Compound, Case, Theory, Remark, Net Bader charge on the adsorbate [e], Work function change on adsorption [eV]
adsorbed WF₆ on bare Au(111), "molecular adsorption, coverage 0.86 nm⁻²", r2SCAN+rVV10, the real surface's reconstruction is left out, -0.17, 0.20